Calculated properties

When Na3Tl3VBr8 in R-3m is calculated with r²SCAN+SOC, the orbital moments (spins along c, V) is -0.010 μB and the orbital moments (spins along a, V) is -0.014 μB.

We ran DFT-r2SCAN on Pd6CuSb in P4/mmm and found that its mean interband ε2 from 800 to 2500 nm is 48.